First-principles data

spinel manganese thiochromite by r2SCAN → density 3.70 g/cm³, energy above competing phases -26 meV/atom, cohesive energy 4.25 eV/atom
magnesium ditelluride (#58) by r²SCANh → formation energy -0.7 eV/atom